SOGGA gives a (001)-oriented orthorhombic lanthanum rhodium silicide LaRhSi$_{2}$ surface in Cmcm (8.4 Å slab) (remark: doubtful: it includes the strain energy of another functional's geometry) a surface energy of 1.5 J m-2. mBEEF gives a (010)-oriented orthorhombic intermetallic TiRh$_{6}$Al$_{5}$ surface in Cmmm (12.6 Å slab) (remark: doubtful: it includes the strain energy of another functional's geometry) a surface energy of 1.9 J m-2. HSE06 predicts that the (001) surface of IrB2 in Pmmn (8.0 Å film) (remark: doubtful: it includes the strain energy of another functional's geometry) has a surface energy of 2.6 J m-2. SevenNet-0 (machine-learned potential) gives a (11-20)-oriented trigonal intermetallic MnFe$_{4}$Co surface in P3m1 (6.1 Å slab) a surface energy of 2.2 J m-2. HSE06 gives the (10-11) surface of Ta2W3 in R-3m (15.0 Å film) (remark: doubtful: it includes the strain energy of another functional's geometry) a surface energy of 3.8 J m-2. r2SCAN gives a (11-20)-oriented rhombohedral vanadium cobalt silicide VCo$_{2}$Si$_{3}$ surface in R3m (5.6 Å slab) a surface energy of 2.3 J m-2. PBEsol predicts that the (110) surface of Au3In2Bi2 in C2/m (12.2 Å film) (remark: doubtful: the cells may differ in a second way, such as a distortion that only some of them made, so their differences needn't come from the stated change) has a surface energy of 0.5 J m-2. PBEsol predicts that a (10-10)-oriented hexagonal barium chromium sulfide BaCrS$_{3}$ surface in P6$_{3}$/mmc (5.7 Å slab) has a surface energy of 0.3 J m-2. HSEsol gives a (100)-oriented tetragonal titanium tantalum niobium nitride Ti$_{2}$TaNbN$_{4}$ surface in I4/mmm (10.8 Å slab) (remark: doubtful: it includes the strain energy of another functional's geometry) a surface energy of 1.5 J m-2. PBEsol predicts that a (100)-oriented tetragonal lanthanum antimonide LaSb$_{2}$ surface in P4/nmm (13.6 Å slab) has a surface energy of 0.5 J m-2. SevenNet-0 (machine-learned potential) predicts that the (11-20) surface of TlSbTeO6 in P312 (7.9 Å film) has a surface energy of 0.7 J m-2. MEAM (force field) predicts that a (100)-oriented tetragonal intermetallic MoPt$_{4}$ surface in I4/m (6.2 Å slab) has a surface energy of 2.7 J m-2. HSE06 gives a (010)-oriented monoclinic tin tantalum niobium oxide SnTaNbO$_{6}$ surface in Cm (3.8 Å slab) a surface energy of 0.4 J m-2. PBEsol gives a (110)-oriented tetragonal intermetallic Ta$_{5}$Mo$_{4}$Co surface in P4/mmm (6.8 Å slab) a surface energy of 3.0 J m-2. r2SCAN+rVV10 gives a (0001)-oriented hexagonal intermetallic CrPt$_{3}$ surface in P6$_{3}$/mmc (6.7 Å slab) a surface energy of 2.1 J m-2. LDA (VWN) predicts that a (10-10)-oriented trigonal intermetallic Ta$_{2}$Nb surface in P-3m1 (16.1 Å slab) (remark: doubtful: it includes the strain energy of another functional's geometry) has a surface energy of 3.0 J m-2. r2SCAN predicts that a (110)-oriented orthorhombic intermetallic Sr$_{2}$Zn$_{3}$ surface in Cmce (5.0 Å slab) has a surface energy of 0.6 J m-2. LDA (VWN) predicts that a (10-11)-oriented rhombohedral intermetallic Fe$_{2}$CoNi$_{2}$ surface in R-3m (8.5 Å slab) (remark: doubtful: it includes the strain energy of another functional's geometry) has a surface energy of 2.8 J m-2. PET-MAD-S 1.6 (machine-learned potential) gives a (110)-oriented tetragonal intermetallic Ir$_{4}$CuAl$_{5}$ surface in P4/mmm (8.4 Å slab) a surface energy of 2.0 J m-2. LDA predicts that a (110)-oriented cubic intermetallic V$_{2}$WFe surface in Fm-3m (8.3 Å slab) (remark: doubtful: it includes the strain energy of another functional's geometry) has a surface energy of 3.5 J m-2. r2SCAN+D3(BJ)-ATM gives a (100)-oriented orthorhombic SrSeO$_{3}$ surface in Pnma (12.5 Å slab) a surface energy of 0.4 J m-2. PET-OMAD-S (machine-learned potential) gives a (010)-oriented monoclinic Ge$_{2}$Bi$_{2}$Se$_{5}$ surface in Cm (5.7 Å slab) a surface energy of 0.1 J m-2. LDA predicts that a (10-10)-oriented hexagonal intermetallic TiV$_{2}$ surface in P6$_{3}$/mmc (4.3 Å slab) (remark: doubtful: it includes the strain energy of another functional's geometry) has a surface energy of 2.4 J m-2. HSE06 gives a (100)-oriented tetragonal strontium zinc aluminum silicide SrZn$_{2}$AlSi surface in I4mm (4.2 Å slab) (remark: doubtful: it includes the strain energy of another functional's geometry) a surface energy of 0.9 J m-2. r2SCAN gives the (010) surface of SrAu2AgGe in Imm2 (9.0 Å film) a surface energy of 0.8 J m-2. PET-OMAD-S (machine-learned potential) gives the (100) surface of Rb2PdH4 in P42/mnm (8.7 Å film) a surface energy of 0.2 J m-2. r2SCAN gives a (010)-oriented orthorhombic barium calcium cadmium arsenide BaCaCdAs$_{2}$ surface in Cmc2$_{1}$ (8.8 Å slab) a surface energy of 0.7 J m-2. AM05 gives a (010)-oriented orthorhombic ordered In$_{0.5}$Al$_{0.5}$N surface in Pna2$_{1}$ (16.6 Å slab) (remark: doubtful: it includes the strain energy of another functional's geometry) a surface energy of 1.9 J m-2. PET-OMAD-S (machine-learned potential) predicts that a (110)-oriented tetragonal intermetallic Ta$_{3}$Pt$_{4}$ surface in I4/mmm (7.1 Å slab) has a surface energy of 2.1 J m-2. r2SCAN+rVV10 gives a (010)-oriented orthorhombic yttrium gallium selenide Y$_{3}$GaSe$_{2}$ surface in Immm (14.4 Å slab) (remark: doubtful: it includes the strain energy of another functional's geometry) a surface energy of 0.9 J m-2. HSE06 gives a (10-11)-oriented rhombohedral intermetallic Co$_{2}$Al$_{3}$ surface in R-3m (9.4 Å slab) (remark: doubtful: it includes the strain energy of another functional's geometry) a surface energy of 1.4 J m-2. r2SCAN predicts that the (001) surface of Ag4Al7 in C2/m (19.7 Å film) has a surface energy of 1.0 J m-2.